DFT results

YNiSn in P-62m by r2SCAN => mean absorption of a small sphere in water from 700 to 1350 nm 3.6 μm² per μm³, mean absorption of a small sphere in water from 400 to 700 nm 13.3 μm² per μm³
CaPdSn2 in Cmcm by r2SCAN => mean absorption of a small sphere in water from 700 to 1350 nm 7.6 μm² per μm³, mean absorption of a small sphere in water from 400 to 700 nm 15.7 μm² per μm³
CaCu4Al in Cmmm by r2SCAN => mean absorption of a small sphere in water from 700 to 1350 nm 2.4 μm² per μm³, mean absorption of a small sphere in water from 400 to 700 nm 33.5 μm² per μm³
YMg2Ru2 in I4/mmm, wavelength: 633, thickness: 10 by PBEsol => mean absorption of a small sphere in water from 700 to 1350 nm 5.0 μm² per μm³, mean ε2 of the transitions between bands from 800 to 2500 nm 39.8
CaIn7Sn in Fmm2 by r2SCAN => mean absorption of a small sphere in water from 700 to 1350 nm 1.5 μm² per μm³, mean absorption of a small sphere in water from 400 to 700 nm 7.4 μm² per μm³
TiAuAl in P6_3/mmc by r²SCAN+rVV10 => mean absorption of a small sphere in water from 700 to 1350 nm 5.0 μm² per μm³, mean absorption of a small sphere in water from 400 to 700 nm 17.0 μm² per μm³
MgAuGa in P-62m, wavelength: 633, thickness: 10 by PBEsol => mean absorption of a small sphere in water from 700 to 1350 nm 3.4 μm² per μm³, mean ε2 of the transitions between bands from 800 to 2500 nm 57.0
Mg2Cu in Pnma by r²SCAN+rVV10 => mean absorption of a small sphere in water from 700 to 1350 nm 2.0 μm² per μm³, mean absorption of a small sphere in water from 400 to 700 nm 10.8 μm² per μm³
Zr2Pd in I4/mcm, wavelength: 633, thickness: 10 by PBEsol => mean absorption of a small sphere in water from 700 to 1350 nm 3.7 μm² per μm³, mean ε2 of the transitions between bands from 800 to 2500 nm 62.9
YNiSi2 in Cmcm by r2SCAN => mean absorption of a small sphere in water from 700 to 1350 nm 7.7 μm² per μm³, mean absorption of a small sphere in water from 400 to 700 nm 14.9 μm² per μm³
CaLuPd2 in Fm-3m, wavelength: 633, thickness: 10 by PBEsol => mean absorption of a small sphere in water from 700 to 1350 nm 4.3 μm² per μm³, mean ε2 of the transitions between bands from 800 to 2500 nm 21.1
MgCuGe in Pnma by r²SCAN+rVV10 => mean absorption of a small sphere in water from 700 to 1350 nm 6.3 μm² per μm³, mean absorption of a small sphere in water from 400 to 700 nm 13.4 μm² per μm³
CdIn2Sn2 in P-3m1 by r²SCAN+rVV10 => mean absorption of a small sphere in water from 700 to 1350 nm 1.0 μm² per μm³, mean absorption of a small sphere in water from 400 to 700 nm 3.6 μm² per μm³
LuNiGa5 in P4/mmm by r2SCAN => mean absorption of a small sphere in water from 700 to 1350 nm 4.7 μm² per μm³, mean absorption of a small sphere in water from 400 to 700 nm 11.0 μm² per μm³
hexagonal Pd2Ge in P-62m by r2SCAN => mean absorption of a small sphere in water from 700 to 1350 nm 5.9 μm² per μm³, mean absorption of a small sphere in water from 400 to 700 nm 15.0 μm² per μm³
KAs8 in P-3m1 by r2SCAN => mean absorption of a small sphere in water from 700 to 1350 nm 4.7 μm² per μm³, mean absorption of a small sphere in water from 400 to 700 nm 11.7 μm² per μm³
ScRh3Ir2 in R-3m by r2SCAN => mean absorption of a small sphere in water from 700 to 1350 nm 2.3 μm² per μm³, mean absorption of a small sphere in water from 400 to 700 nm 12.3 μm² per μm³
Ca2Pt2Cd in Immm by r2SCAN => mean absorption of a small sphere in water from 700 to 1350 nm 10.0 μm² per μm³, mean absorption of a small sphere in water from 400 to 700 nm 20.8 μm² per μm³
CaLuNi2As2 in P6_3/mmc by r2SCAN => mean absorption of a small sphere in water from 700 to 1350 nm 10.2 μm² per μm³, mean absorption of a small sphere in water from 400 to 700 nm 23.1 μm² per μm³
Lu3MgPd4 in Im-3m by r2SCAN => mean absorption of a small sphere in water from 700 to 1350 nm 3.0 μm² per μm³, mean absorption of a small sphere in water from 400 to 700 nm 38.8 μm² per μm³
In4Sn in P3m1, wavelength: 633, thickness: 10 by PBEsol => mean absorption of a small sphere in water from 700 to 1350 nm 0.8 μm² per μm³, mean ε2 of the transitions between bands from 800 to 2500 nm 86.8
BaPd2Si2 in I4/mmm by r2SCAN => mean absorption of a small sphere in water from 700 to 1350 nm 6.7 μm² per μm³, mean absorption of a small sphere in water from 400 to 700 nm 34.3 μm² per μm³
LuPdIn in P-62m by r2SCAN => mean absorption of a small sphere in water from 700 to 1350 nm 5.7 μm² per μm³, mean absorption of a small sphere in water from 400 to 700 nm 18.6 μm² per μm³
AgTeSe in P-3m1 by r²SCAN+rVV10 => mean absorption of a small sphere in water from 700 to 1350 nm 2.1 μm² per μm³, mean absorption of a small sphere in water from 400 to 700 nm 8.7 μm² per μm³